Calculated properties

When a (110)-oriented surface of tetragonal Zn1 Zr5 (space group P4/mmm) (4.5 Å film) is calculated with HSEsol, the density of states within about 0.2 eV of the Fermi level is 0.955 states/eV per atom.